We ran r2SCAN on HSE06 geometries on the yttrium-vacancy pair (YAl–VN) in wurtzite aluminum nitride (P6₃mc) (charge +2, spin 1/2, about Cs symmetry, nucleus: Al with 4 N at 1.88 to 1.94 Å, 2.95 Å from the atom with the most spin, mean of 2 alike) (remark: rough, as it's sensitive to the k-mesh; the isotropic part lacks core polarization) and found that its a_iso(²⁷Al) is 12.9 MHz and its ²⁷Al dipolar hyperfine coupling b (A∥ = a_iso + 2b) is 0.64 MHz.